Calculated properties

| crystal | space group | system | theory | remark | result |
|---|---|---|---|---|---|
| rhombohedral ordered SnS0.25Se0.25Te0.5 | #166 | - | r²SCAN | - | formation energy -0.32 eV/atom |
| zircon-type lutetium vanadate | #141 | - | HSE06+BSE | doubtful | binding energy of the lowest direct exciton 1.056 eV; refractive index at 589 nm with excitons 2.199 |
| monoclinic O4 V1 W1 | #11 | 4 + 4 superlattice | r²SCAN | doubtful: the cells may differ in a second way, such as a distortion that only some of them made, so their differences needn't come from the stated change | density of states within about 0.4 eV of the Fermi level 0.315 states/eV per atom |
| Hf4AgHgN2 | P-3m1 | 2 + 2 superlattice | HSE | - | density of states within about 0.4 eV of the Fermi level 0.320 states/eV per atom |